DFT results

Ge8Si5C3 in Cm, neutral carbon vacancy (site 1 of 3), 48-atom cell, from the pure elements by DFT-r2SCAN -> formation enthalpy -0.5 eV
Mo3Si4 in I4/mmm, neutral Mo vacancy (10-fold site), 35-atom cell, Si-rich by DFT-HSE06 (remark: doubtful: it includes the strain energy of another functional's geometry) -> formation enthalpy 3.4 eV
La7Bi3N2 in I4/mmm, neutral antisite bismuth on the lanthanum sublattice (site 1 of 3), 24-atom cell, from the pure elements by DFT-r2SCAN -> formation enthalpy 0.2 eV
Zn6S5Se in C2, neutral sulfur vacancy (site 3 of 3), 36-atom cell, from the pure elements by r²SCAN+D4 -> formation enthalpy 4.2 eV
NbW2Mo5 in I4/mmm, neutral antisite tungsten on the niobium sublattice, 32-atom cell, from the pure elements by r²SCAN+SOC (remark: doubtful: it includes the strain energy of another functional's geometry) -> formation enthalpy 0.4 eV
Ni6In2N in P4/mmm, neutral nickel vacancy (13-fold site), 36-atom cell, from the pure elements by WC (remark: doubtful: it includes the strain energy of another functional's geometry) -> formation enthalpy 0.8 eV
K2PdF6 in P-3m1, neutral K vacancy, 27-atom cell, from the pure elements by AM05 (remark: doubtful: it includes the strain energy of another functional's geometry) -> formation enthalpy 6.3 eV
SrGe2O5 in P-1, neutral strontium vacancy, 48-atom cell, from the pure elements by PET-OMat-S (machine-learned potential) -> formation enthalpy 9.3 eV
Rb2KRhCl6 in P-3m1, neutral rhodium interstitial, 30-atom cell, from the pure elements by DFT-HSE06 -> formation enthalpy 2.3 eV
LaPdSn in P31m, neutral antisite palladium on the tin sublattice, 27-atom cell, from the pure elements by DFT (LDA) (remark: doubtful: it includes the strain energy of another functional's geometry) -> formation enthalpy 1.2 eV
Mg2ZrO4 in Fd-3m, neutral magnesium vacancy, 28-atom cell, from the pure elements by MACE-MPA-0 (machine-learned potential) -> formation enthalpy 7.8 eV
Ge7SSe5Te in Cm, neutral hydrogen in an interstitial position, 42-atom cell, from the pure elements by DFT-HSE06 (remark: doubtful: it includes the strain energy of another functional's geometry) -> formation enthalpy 1.5 eV
SnGeSi in P-3m1, neutral antisite silicon on the tin sublattice, 24-atom cell, from the pure elements by DFT (LDA) (remark: doubtful: it includes the strain energy of another functional's geometry) -> formation enthalpy 0.0 eV
WMo14Al in P4/mmm, neutral molybdenum vacancy (site 3 of 5), 32-atom cell, from the pure elements by DFT-HSE06 (remark: doubtful: it includes the strain energy of another functional's geometry) -> formation enthalpy 4.4 eV
CsRbCd2P2 in P-3m1, neutral antisite cesium on the rubidium sublattice, 24-atom cell, from the pure elements by PBEsol+D3 (remark: doubtful: it includes the strain energy of another functional's geometry) -> formation enthalpy -0.1 eV
CaLa2Bi9 in P4/mmm, neutral bismuth vacancy (site 1 of 4), 24-atom cell, from the pure elements by r²SCAN+rVV10 -> formation enthalpy 0.4 eV
In2AlBSb4 in P1, neutral indium vacancy (site 1 of 2), 32-atom cell, from the pure elements by DFT-HSE06 (remark: doubtful: it includes the strain energy of another functional's geometry) -> formation enthalpy 1.9 eV
ZrPtPd2 in P4/mmm, neutral platinum vacancy, 32-atom cell, from the pure elements by PET-MAD-S 1.6 (machine-learned potential) -> formation enthalpy 2.5 eV
W3MoS4Se2Te2 in P3m1, neutral S vacancy (site 4 of 4), 36-atom cell, from the pure elements by DFT-HSE06 (remark: doubtful: it includes the strain energy of another functional's geometry) -> formation enthalpy 3.8 eV
Pb4SnS4Se in C2/m, neutral tin interstitial, 30-atom cell, from the pure elements by DFT-r2SCAN -> formation enthalpy 2.7 eV
Pb3SnSe4 in P-1, neutral tin vacancy, 32-atom cell, from the pure elements by DFT-HSE06 (remark: doubtful: it includes the strain energy of another functional's geometry) -> formation enthalpy 1.6 eV
Sr2Pt4Si3 in C2, neutral antisite platinum on the silicon sublattice (5-fold site), 36-atom cell, from the pure elements by PET-MAD-S 1.6 (machine-learned potential) -> formation enthalpy 1.1 eV
Sr2Pt3PdAl4 in P-4m2, neutral antisite platinum on the aluminum sublattice (site 2 of 3), 30-atom cell, from the pure elements by DFT-PBEsol -> formation enthalpy 0.8 eV
CaPt3P in C2/m, neutral platinum vacancy (9-fold site), 30-atom cell, from the pure elements by DFT-r2SCAN -> formation enthalpy 0.9 eV
YIrZn in P31m, neutral yttrium interstitial, 27-atom cell, from the pure elements by r²SCAN+SOC (remark: doubtful: a label or description may not fit the structure that was computed) -> formation enthalpy 2.2 eV
TiRu5Al4 in P4/mmm, neutral ruthenium vacancy (site 1 of 3), 40-atom cell, from the pure elements by DFT-r2SCAN -> formation enthalpy 1.4 eV
TiSn4S2Se8 in P3m1, neutral S vacancy (site 1 of 2), 45-atom cell, from the pure elements by rVV10 -> formation enthalpy 1.1 eV
Ti4AuC2As in P-6m2, neutral antisite arsenic on the gold sublattice, 32-atom cell, from the pure elements by r²SCAN+SOC -> formation enthalpy -0.7 eV
NbRhPtZn in I-4m2, neutral antisite zinc on the platinum sublattice, 32-atom cell, from the pure elements by DFT-r2SCAN -> formation enthalpy 1.6 eV
Ca2Zn6Si3 in P31m, neutral Ca-on-Zn antisite (7-fold site), 33-atom cell, from the pure elements by DFT-HSE06 (remark: doubtful: it includes the strain energy of another functional's geometry) -> formation enthalpy 1.1 eV
PdAu in Pmma, neutral gold vacancy, 32-atom cell, Au-rich by DFT-PBEsol -> formation enthalpy 1.6 eV
In4Ga3P2As5 in R3m, neutral phosphorus interstitial, 42-atom cell, from the pure elements by r²SCAN+D4 (remark: doubtful: it includes the strain energy of another functional's geometry) -> formation enthalpy 2.0 eV